r²SCAN gives a (10$\bar{1}$2)-oriented surface of Hf$_{3}$GaN$_{2}$ [P6$_{3}$/mmc, no. 194] a surface formation energy of 1.9 J/m^2. r²SCAN predicts that a (11$\bar{1}$)-oriented surface of Zn$_{2}$Ag$_{13}$ [P$\bar{1}$, no. 2] has a surface formation energy of 0.9 J/m^2. r²SCAN gives a (2$\bar{1}$$\bar{1}$4)-oriented surface of Zr$_{3}$HfLiNaN$_{6}$ [P3$_{1}$12, no. 151] a surface formation energy of 1.1 J/m^2. r2SCAN+rVV10 gives a (11$\bar{2}$0)-oriented surface of MoSi$_{2}$N$_{4}$ [R3m, no. 160] a surface formation energy of 3.5 J/m^2. r²SCAN predicts that the (11-24) surface of W5N8 [P63/mmc] has a surface formation energy of 1.5 J/m^2. r²SCAN gives the (0001) surface of Ni5As4Te2 [P-3m1] (no spin) a surface formation energy of 0.1 J/m^2. r²SCAN predicts that a (10$\bar{1}$0)-oriented surface of Al$_{3}$YC$_{3}$ [P6$_{3}$/mmc, no. 194] has a surface formation energy of 1.8 J/m^2. r²SCAN predicts that a (100)-oriented surface of lutetium oxycarbonate (Lu$_{2}$O$_{2}$(CO$_{3}$)) [Cmcm, no. 63] has a surface formation energy of 0.8 J/m^2. r²SCAN gives a (110)-oriented surface of Zn$_{3}$Cu$_{2}$Ni$_{2}$Ge [Pn$\bar{3}$m, no. 224] (spin-unpolarized) a surface formation energy of 1.2 J/m^2. r2SCAN+rVV10 gives a (21$\bar{3}$0)-oriented surface of hexagonal GaYO$_{3}$ [P6$_{3}$cm, no. 185] a surface formation energy of 1.2 J/m^2. r2SCAN+D4 predicts that a (01$\bar{1}$8)-oriented surface of 3R-niobium disulphide has a surface formation energy of 0.6 J/m^2. r²SCAN predicts that a (100)-oriented surface of Pd$_{6}$Mg$_{5}$Si [Cmmm, no. 65] has a surface formation energy of 1.1 J/m^2. r2SCAN+rVV10 predicts that a (100)-oriented surface of Lu$_{2}$BaS$_{4}$ [Pnma, no. 62] has a surface formation energy of 0.8 J/m^2. r2SCAN+rVV10 predicts that the (101) surface of AgInSeS [I212121] has a surface formation energy of 0.5 J/m^2. r2SCAN+rVV10 predicts that the (331) surface of Ba2RuH6 [Fm-3m] has a surface formation energy of 0.7 J/m^2. r²SCAN predicts that a (100)-oriented surface of Cu$_{4}$MgSc [F$\bar{4}$3m, no. 216] has a surface formation energy of 1.6 J/m^2.